Co2NiCu in C2/m; EAM (force field); alloy formation enthalpy from the R-3m parent compounds Ni3Cu and Co3Cu 0.887 meV atom⁻¹